DFT results

PtPd (R-3m), on the lattice of FePd | GGA-PBE | nearest-neighbor distance averaged over all atoms 2.684 Å | Pt-site bond length averaged over the 12 nearest neighbours 2.703 Å
PbSiC2 (P3m1), on the lattice of SnSiC2 | GGA-PBE | nearest-neighbor distance averaged over all atoms 1.972 Å | Pb-site bond length averaged over the 4 nearest neighbours 2.161 Å